(110) In0.5Ga0.5As capped with Al2O3, As atom (bonded to 2 Ga at 2.52 to 2.56 Å, 1 As at 2.57 Å and 1 In at 2.78 Å; 1.8 Å from the defect's centre; 1.4 Å into the In0.5Ga0.5As from the interface) at an As dangling bond (backed by two Ga and one In) with added F (charge 0; 0.3 Å into the amorphous Al2O3 from the interface) in a stack by PBEsol ΔSCF on HSE06 geometries (remark: atoms' shifts narrowly missed their lab check; one small model of the interface; the alloy is an ordered stand-in; the passivant doesn't stay bonded at the defect; the defect has rebonded away from its first site) => core-level As 3d binding-energy shift (relative to the same atom without the defect) -0.23 eV, initial-state part of the As 3d shift (relative to the same atom without the defect) 0.26 eV, final-state (screening) part of the As 3d shift (relative to the same atom without the defect) -0.49 eV
zinc-blende GaAs (F-43m), Mg on Ga's site next to Si on Ga's site, charge 0, atom: As with 1 Si at 2.35 Å, 2 Ga at 2.46 Å and 1 Mg at 2.57 Å, 2.4 Å from the defect by r2SCAN ΔSCF (remark: such values missed their lab check; one k-point can split like atoms by about 0.3 eV) => core-level As 3d binding-energy shift (relative to the perfect crystal) -0.02 eV, initial-state part of the As 3d shift (relative to the perfect crystal) -0.11 eV, final-state (screening) part of the As 3d shift (relative to the perfect crystal) 0.09 eV
germanium, bismuth–arsenic complex (Bi_Ge–As_Ge), at the measured lattice, charge 0, atom: As with 3 Ge at 2.44 Å, part of the defect by HSE06 ΔSCF on r2SCAN geometries (remark: such values missed their lab check; one k-point can split like atoms by about 0.3 eV) => core-level As 3d binding-energy shift (relative to As on Ge's site at charge +1) -1.19 eV